At the transition-state theory on rev-vdW-DF2//r2SCAN+rVV10 level, the reaction AlMe3 → AlMe2* + Me* (AlMe3 = trimethylaluminium) at a full inhibitor layer of (dimethylamino)trimethylsilane (bound by SiMe3(NMe2) → SiC5H14N* + ½ H2; 2.0 per nm²), less one molecule per cell, on clean (110) facet of W (1.48 nm² surface unit cell, gas-phase pressure of 10 Pa) (remark: not checked against measurements; the product can fall back, so it assumes a further step that takes 1 s; with estimated vibrations) shows a log10 of the net rate per site in s⁻¹, ignoring competing reactions (150 °C) of 4.4, a log10 of the net rate per site in s⁻¹, ignoring competing reactions (250 °C) of 4.1 and a log10 of the net rate per site in s⁻¹, ignoring competing reactions (350 °C) of 3.4.
According to DFT-r2SCAN, the recoil ejection of H from the surface of rearranged form of amorphous SiO2 with OH (kick along the outward normal to the H atom, which has 1 H-O bond to the surface and is outermost, 1.45 nm² cell at 0 K) (remark: not checked against measurements; a learned potential made the glass) has a frozen-atom removal energy (to take neutral H far away with every atom frozen) of 5.48 eV.
At the r2SCAN-D4//ωB97X-D3(BJ) level, the reaction BH3(NH3)(g) + e⁻ → BH2(NH3)⁺(g) + H(g) + 2e⁻ (remark: not checked against measurements) shows a thermochemical threshold energy at 0 K of 9.97 eV.
At the DD-RSH-CAM level, a substitutional B impurity at the N site in Si2CN4 [Aea2] (8b site, CN = 1 (C), d_avg = 1.21 Å) shows a distance from the B atom to its nearest neighbour, C (charge +2) of 1.59 Å, a displacement of the B atom from the lattice site (charge +2) of 1.22 Å, a distance from the B atom to its nearest neighbour, C (charge +1) of 1.48 Å, a displacement of the B atom from the lattice site (charge +1) of 0.99 Å, a distance from the B atom to its nearest neighbour, C (charge 0) of 1.39 Å and a displacement of the B atom from the lattice site (charge 0) of 0.09 Å.
According to HSE06-D3//r2SCAN+rVV10, HCOOH precursor or reactant on an unpassivated α-MoO3(010) surface (molecular adsorption, coverage 0.77 nm⁻²) has an adsorption energy (negative if bound) of -0.37 eV.
At the optB88-vdW//r2SCAN+rVV10 level, the reaction [C4H9S]* + HfCp(NMe2)3 → NMe2* + [C4H9S]Hf(C5H5)(NMe2)2 (HfCp(NMe2)3 = (cyclopentadienyl)tris(dimethylamido)hafnium) at a full inhibitor layer of butanethiol (bound by BuSH + OH* → C4H9S* + H2O; 3.3 per nm²), less one molecule per cell, on amorphous HfO2 surface bearing 6.7 OH groups per nm² (slab cell with a surface area of 1.19 nm²) (remark: not checked against measurements; from a constrained structure, not a true saddle; one patch of a glass that a learned potential made; the constraint may raise the top; the products lie above the transition state) shows a transition-state energy (relative to the separated reactants) of 0.37 eV.
According to optB88-vdW//rev-vdW-DF2, Al(acac)I adsorbed on Al/Sc-terminated Al3Sc(111) (acac: acetylacetonate) (remark: the same calculation in rev-vdW-DF2 missed its lab check; some starts fell apart, so it may be short-lived) has a formation energy (against Al(s), CH4(g), H2O(g), HI(g) and H2(g)) of 0.52 eV.
According to DFT-r2SCAN, InGaZnO4 (R3m) with Zr on 4% of the Ga sites (4.9×10²⁰ cm⁻³) (crystal with Ga and Zn in separate layers, periodic array of neutral dopants, at the undoped r2SCAN lattice) (remark: not checked against measurements) has a mean linear lattice strain if the cell were freed of 0.227 %, a lattice strain along c if the cell were freed of 0.222 %, a lattice strain perpendicular to c if the cell were freed of 0.230 %, a linear lattice strain per dopant density of 4.64 Å³ and a calculated change in the band gap from the dopants' lattice strain alone of -0.026 eV.
According to r2SCAN+rVV10, a Cl atom (bonded to Ta; Cl-Ta 2.34 Å) of intact adsorbed TaCl5 on Ir(111), with a quarter layer of O in fcc hollows (2×2) (coverage 0.98 per nm²) (remark: at best metastable, as a reacted form is lower; a bond of the surface opens) has a height above the adsorbate-free surface's top heavy atom of 3.9 Å.
At the scalar-relativistic ωB97M-V level, a single gas-phase pair of neutral Sr and Ta atoms (different orbitals for different spins, lowest state found) (remark: unlike r2SCAN's) shows a net number of unpaired spins (0.9 Å apart) of 1, a net number of unpaired spins (1.8 Å apart) of 1 and a net number of unpaired spins (2 Å apart) of 1.
At the DFT-r2SCAN level, CoSi2 [Fm-3m] (fluorite-type structure, under a constant hydrostatic pressure of 4 GPa, in shear on (001) along [110], other stresses relaxed, stress and strain counted from the hydrostatic state) (remark: the structure may change to another form before the highest stress; past the first instability in r2SCAN) shows a true shear stress (at 28% shear strain) of 25.1 GPa, a true shear stress (at 31.5% shear strain) of 28.2 GPa, a true shear stress (at 35% shear strain) of 30.4 GPa, a true shear stress (at 38.5% shear strain) of 31.0 GPa and a true shear stress (at 42% shear strain) of 30.1 GPa.
According to r2SCAN+rVV10, yttrium-doped wurtzite AlN (16.7% of cation sites) with dopants filling consecutive basal planes in turn (Al40Y8N48 supercell, cell shape and volume relaxed to zero stress) has a volume per cation site of 23.00 Å³, a c/a ratio of 1.614 and a mean internal parameter u of 0.3801.
At the HISS level, interstitial C in beta-Si3N4 (μ_tot(q = +1) = 1 μB, μ_tot(q = 0) = 2 μB, q = 0 in a metastable atomic configuration) (remark: such values missed their lab check) shows a relaxation energy (charge +1, from the geometry of charge 0) of 1.50 eV.
At the ωB97M-V/SMD//B3LYP-D4 level, the splitting of the Si–O linkage of Si(OSiH3)2(NH2)-OSiH3 (a molecular model of silicon oxynitride) by the HF2⁻ anion in aqueous media (associative pathway, 3 additional explicit waters, etchant concentration 1 mol/L) (remark: this method missed its lab check) shows an electronic energy of the reactant complex relative to the separated reactants of -29.4 kJ/mol, an electronic energy of the first transition state relative to the separated reactants (Si-F forms) of -42.1 kJ/mol, an electronic energy of the first intermediate relative to the separated reactants (adduct) of -105.6 kJ/mol, an electronic energy of the second transition state relative to the separated reactants (Si-F forms) of -74.7 kJ/mol, an electronic energy of the second intermediate relative to the separated reactants (adduct) of -126.0 kJ/mol and an electronic energy of the third transition state relative to the separated reactants (Si-O breaks) of -52.0 kJ/mol.
According to DFT-HSE06, N on O's site in amorphous In-Ga-Zn oxide (In:Ga:Zn = 1:1:2) (at an O site originally bonded to Zn at 1.92 Å, Zn at 1.95 Å, In at 2.11 Å, Fermi level at the conduction band minimum, against ½N2 and ½O2) (remark: a learned potential made the glass; not checked against measurements, and a related check on crystals missed; a single hole may be bound too weakly; one site in one model) has a formation energy (charge 0) of 4.68 eV.
At the ωB97M(2)//PBE0-D3(BJ) level, the gas-phase reaction Ag(iPr-amd) + H2O → Ag(OH) + HiPr-amd (iPr-amd: N,N'-diisopropylacetamidinato) (remark: not checked against measurements) shows a reaction enthalpy at 298 K of 60.2 kJ/mol.
At the scalar-relativistic ωB97M-V level, a single gas-phase pair of neutral Ga and Kr atoms (energies in the center-of-mass system, collision at zero impact parameter, lowest state found) (remark: not checked against measurements) shows a distance of closest approach (at 1 eV) of 2.370 Å, a distance of closest approach (at 3 eV) of 2.038 Å, a distance of closest approach (at 10 eV) of 1.680 Å, a distance of closest approach (at 30 eV) of 1.376 Å, a distance of closest approach (at 100 eV) of 1.063 Å and a distance of closest approach (at 300 eV) of 0.819 Å.
According to r2SCAN+rVV10, SO2 adsorbed on bare C54-TiSi2(001) (coverage 0.64 per nm², reacted: split into 2 × O (on Si and Ti) and S (on Si and Ti), 2 S-O bonds opened) (remark: not checked against measurements; the thin slab distorts; the surface is metastable, as it has a lower form; other products may be lower) has a reactive adsorption energy from the gas (negative if exothermic) of -7.01 eV.
At the one-shot HSE06 on r2SCAN+rVV10 orbitals and geometries level, a slab model of the orthorhombic Pca21 HfO2 (100) surface (free-standing, 6 cation layers) (polar axis c, 1×2 cell, bare, doped with 2 Gd for Hf and 1 O vacancy per 51 Å² cell, dopants in the middle layers) (remark: not checked against measurements; the doped film is only metastable) shows a solution energy (taking up bixbyite Gd2O3 and giving off monoclinic HfO2) of 0.723 eV per Gd.
According to transition-state theory on rev-vdW-DF2//r2SCAN+rVV10, the reaction Ge-H* + BCl3 → Ge-Cl* + BHCl2 on Si0.5Ge0.5(100)-(2×1):H (1 H per dimer atom) (1.22 nm² surface unit cell, gas-phase pressure of 10 Pa) (remark: this method missed its lab check on sticking probabilities; one random arrangement of the alloy) has a Arrhenius activation energy of the reaction from the adsorbed state (250 °C) of 0.40 eV, a log10 of the rate constant of the reaction from the adsorbed state in s⁻¹ (250 °C) of 7.8, a log10 of the reverse rate constant in s⁻¹ (250 °C) of 8.1 and a log10 of the reaction probability per collision (250 °C) of -5.9.
At the DFT-PBEsol level, the Ru vacancy on hcp Ru(10-12) (in a larger cell of 128 sites, ideal cut, lowest-energy termination) (remark: not checked against measurements) shows a formation energy (against the bulk) of 0.80 eV.
According to r2SCAN-D4//ωB97X-D3(BJ), gas-phase WCl6 fragmenting into WCl5 and atomic chlorine (remark: not checked against measurements) has a bond dissociation energy at 0 K of 2.46 eV.
According to HISS, an O vacancy holding one H in amorphous In-Ga oxide (In:Ga = 1:1) (mean over sites) (remark: a learned potential made the glass; not checked against measurements; in r2SCAN it would probably ionise first at some sites) has a lowest single-hop barrier (charge +1, from H on metal to a hydroxyl) of 1.39 eV and a lowest single-hop barrier (charge +1, H moves among the metals) of 1.71 eV.
At the B2GP-PLYP-D3(BJ)//ωB97X-D3(BJ) level, gas-phase OH⁺ formation via e⁻ + Ta(OH)2 → Ta(OH) + OH⁺ + 2e⁻ (remark: not checked against measurements; a ground state's spin is unsure; spin-contaminated) shows a thermochemical threshold energy at 0 K of 18.88 eV.